DFT results

We ran SevenNet-l3i5 (machine-learned potential) on the (100) surface of Cd2HgS2Te in I-4m2 (8.6 Å film) and found that its surface energy is 0.19 J m-2.
When YTeBr in Pmmn is calculated with rVV10, the electron effective mass m* is 1.00 m₀.
We ran HSE06 on the (110) face of LiMoOsAl in F-43m (10.6 Å thin film) and found that its electronic DOS in a window of about ±0.2 eV centered on the Fermi energy is 0.420 states/eV per atom.
We ran PET-MAD-S 1.6 (machine-learned potential) on Li4AlGa3Se8 in I-4m2 and found that its atomic volume is 23.1 Å³ per atom.
When substitutional Pb on the Mg site in trirutile-type magnesium ditantalate (1/4 substitution) is calculated with r2SCAN, the length of lattice vector a is 4.798 Å, the lattice parameter c is 9.361 Å, the mean dopant-site bond length (CN = 6) is 2.360 Å and the change in cell volume per atom is 5.047 %.
We ran PBEsol on the (001) face of Sc3SiSe2 in Immm (11.5 Å thin film) and found that its surface energy is 0.91 J m-2.
When SrSiV2O8 in P-3 is calculated with r2SCAN0, the computed largest energy gap near the Fermi level is 5.541 eV and the computed E_LUMO − E_HOMO is 5.541 eV.
We ran r2SCAN on neutral Y on the Ir site in Y2Ir3Ga in P63/mmc (36-atom simulation cell, with respect to the elemental phases) and found that its ΔE_f is 2.47 eV.